DFT results

HfSnS4 [C2/m]
functional: r²SCAN+rVV10
C11: 33.6 GPa
C12: 16.3 GPa
C13: 25.8 GPa
C22: 147 GPa
C23: 25.0 GPa
C33: 88.3 GPa

monoclinic Ca3EuV4O12 [Pm, #6]
functional: r²SCAN+U
magnetization M: 0.32 Bohr magnetons per atom

Cs3RbPu2Br9 [C2/m]
functional: r²SCAN+U
distance between the nearest plutonium and bromine atoms: 2.85 Å
distance between the nearest rubidium and bromine atoms: 3.35 Å
distance between the nearest cesium and bromine atoms: 3.84 Å

hexagonal BaPt3In2 [P6/mmm, #191]
functional: r2SCAN
CIELAB lightness: 84
a* (CIELAB colour): -2
b*: 14
C*_ab: 14

HgGa4As4Se [R3m]
functional: r²SCAN+rVV10 shifted to the HSE06 gap
computed absorption onset energy minus bandgap: 0.11 eV
photon energy hν at the 10 per micron onset of direct absorption: 2.34 eV
absorption coefficient at 589 nm from direct transitions: 6.8 per μm
η_max of an ideal 0.5 μm thick solar cell (direct transitions only): 27.8 %

rhombohedral Y2ScAlS6 [R3, #146]
functional: HSE06
computed E_g (direct): 3.18 eV
computed band gap with SOC: 2.86 eV

tetragonal TaCrPd6 [P4/mmm, #123]
functional: r2SCAN
Cr quadrupolar coupling constant C_Q (absolute value): 7.15 MHz
position of the highest-frequency peak in the chromium NQR spectrum: 3.57 MHz

tetragonal CrPdAl2 [P4/mmm, #123]
functional: r2SCAN
Pd quadrupolar coupling constant C_Q (absolute value): 71.1 MHz
position of the highest-frequency peak in the palladium NQR spectrum: 21.3 MHz
aluminum electric field gradient (V_zz): -0.73 ×10²¹ V/m²
Al quadrupolar asymmetry parameter η_Q: 0.54
Al quadrupolar coupling constant C_Q (absolute value): 2.60 MHz
position of the highest-frequency peak in the aluminum NQR spectrum: 0.744 MHz

orthorhombic Sc2Pt3Cu3 [Pmmm, #47]
functional: r2SCAN
mean Sc Bader volume: 9.4 Å3
mean Pt Bader volume: 20.3 Å3
mean Cu Bader volume: 13.1 Å3

tetragonal CaAu9Al2 [I41/amd, #141]
functional: r2SCAN
density of states at the Fermi level: 0.32 per eV per atom

triclinic CuC12N4H8Br2 [P-1, #2]
functional: HSE06
magnitude of the largest Cu magnetic moment within atomic spheres: 0.65 μ_B

PaBr2Cl2 [Cmmm]
functional: r²SCAN+rVV10 shifted to the HSE06 gap
photon energy hν at the 1 per micron onset of direct absorption: 2.95 eV
computed absorption onset energy minus bandgap: 0.18 eV
photon energy hν at the 10 per micron onset of direct absorption: 3.35 eV
absorption coefficient at 589 nm from direct transitions: 0.00 per μm
η_max of an ideal 0.5 μm thick solar cell (direct transitions only): 4.8 %

orthorhombic Li4Sr3P4 [Immm, #71]
functional: r2SCAN
computed E_g (direct): 0.53 eV

tetragonal Ag2MgSnSe4 [I-4, #82]
functional: r²SCAN with spin–orbit coupling
depth of the split-off band below the valence-band maximum: 0.20 eV
valence-band spin splitting Δ_v: 11 meV
valence-band spin-splitting constant: 0.24 eV Å
conduction-electron spin splitting: 0.00 meV

tetragonal Mg2Ir5ZnP2 [P4/mbm, #127]
functional: r2SCAN
partial DOS of Ir 5d states at E_F per eV and Ir atom: 0.27
partial DOS of Zn 3d states at E_F per eV and Zn atom: 0.015
partial DOS of P 3p states at E_F per eV and P atom: 0.13

monoclinic Eu2YTaO6 [P21/c, #14]
functional: r2SCAN
5d-projected electron count per Eu site in the occupied bands: 0.8
occupied Eu 5d band center relative to the valence band maximum: -5.85 eV
4f-projected electron count per Eu site in the occupied bands: 6.9
occupied Eu 4f band center relative to the valence band maximum: -0.08 eV
4d-projected electron count per Y site in the occupied bands: 1.2
occupied Y 4d band center relative to the valence band maximum: -6.09 eV

cubic Fr2LiGdAt6 [Fm-3m, #225]
functional: r²SCAN+rVV10
atomic volume: 46.1 Å^3/atom

orthorhombic CoPtCu [Pmmn, #59]
functional: r2SCAN
maximum sphere-projected spin moment: 2.16 μ_B

Zr2V3Co [R-3m]
functional: r2SCAN
remark: metallic, and in good metals electrons carry most of the heat
K/G: 2.90
speed of longitudinal sound waves: 5.88 km/s
transverse acoustic velocity: 2.86 km/s
v_m: 3.21 km/s
Debye temperature (Θ_D): 381 K
minimum phonon thermal conductivity: 1.0 W/m·K

tetragonal BaAu4Al4 [P42/nmc, #137]
functional: r2SCAN
distance between the nearest gold and aluminum atoms: 2.57 Å
distance between the nearest barium and gold atoms: 3.40 Å

hexagonal Mg3PtAu2Ga3 [P-62m, #189]
functional: r2SCAN
magnesium electric field gradient (V_zz): 0.42 ×10²¹ V/m²
Mg quadrupolar asymmetry parameter η_Q: 0.65
Mg quadrupolar coupling constant C_Q (absolute value): 2.04 MHz
position of the highest-frequency peak in the magnesium NQR spectrum: 0.572 MHz
gallium electric field gradient (V_zz): -3.45 ×10²¹ V/m²
Ga quadrupolar asymmetry parameter η_Q: 0.63

monoclinic LaRhZn [C2/m, #12]
functional: r2SCAN
atomic volume: 21.1 Å^3/atom

monoclinic Ti3Pd4Al2 [C2/m, #12]
functional: r2SCAN
mean Ti Bader volume: 10.8 Å3
mean Pd Bader volume: 21.2 Å3
mean Al Bader volume: 9.8 Å3

triclinic C2H6N2S [P-1, #2]
functional: r²SCAN+rVV10 shifted to the HSE06 gap
photon energy hν at the 1 per micron onset of direct absorption: 5.09 eV
computed absorption onset energy minus bandgap: 0.13 eV
photon energy hν at the 10 per micron onset of direct absorption: 5.26 eV
absorption coefficient at 589 nm from direct transitions: 0.00 per μm
η_max of an ideal 0.5 μm thick solar cell (direct transitions only): 0.0 %